First-principles data

the first transition state in the aqueous cleavage of the Si-O bond of Si(OH)2-O in the ring Si(OH)2O(SiH2O)3 (a cluster model of SiO2) by HF (3 further explicit waters, etchant at 1 mol/L, associative path; at this point: Si-F forms and 3 H transfers) was studied in B3LYP-D4/C-PCM, where its distance between the central Si and the leaving O equals 1.667 Å, its absolute value of the imaginary frequency equals 100 cm^-1, its incipient Si–F bond length equals 1.915 Å and its ∠(incoming group···central atom–leaving group) equals 85 °.
Within r²SCAN+rVV10//rev-vdW-DF2, NO on Ti5Si3(0001) with mixed Si/Ti termination (cell cross-section 1.44 nm^2) (remark: not checked against measurements; run without spin, with rev-vdW-DF2's change with spin added) is found to have an average binding energy per adsorbate at 2.1 per nm², with negative meaning bound of -4.68 eV, an average binding energy per adsorbate at 2.8 per nm², with negative meaning bound of -4.18 eV and an average binding energy per adsorbate at 3.5 per nm², with negative meaning bound of -3.88 eV.